Calculated properties

When Ca2PdAu3In2 in P3m1 is calculated with WC, the N(E) within ~0.2 eV of E_F is 0.479 states/eV per atom.